First-principles data

Task: estimate the DFT (LDA) result for palladium monosilicide (No. 221) (pressurized to 3 GPa).
Answer: DOS near EF (about ±0.2 eV) 0.314 states/eV per atom, mean Fermi speed 9.697 10⁵ m/s and H − H(Pnma) 278.7 meV per atom

Task: estimate the DFT (r2SCAN) result for NaIn4I5 (R-3m).
Answer: volume per atom 41 Å3/atom